We ran HSE06 on ZnHg3S4 (P-43m) (remark: doubtful: it includes the strain energy of another functional's geometry) and found that its mixing energy relative to ZnS and HgS in the F-43m structure is 10.82 meV per atom.